Simulation summary

Ti6CuNi (space group P4/mmm, No. 123) | SG4 (remark: doubtful: it includes the strain energy of another functional's geometry) | energy of mixing from Ti3Cu and Ti3Ni in the P4/mmm structure: 10.44 meV/atom
Ti12Cu3Ni (space group I4/mmm, No. 139) | SG4 (remark: doubtful: it includes the strain energy of another functional's geometry) | energy of mixing from Ti3Cu and Ti3Ni in the P4/mmm structure: 5.400 meV/atom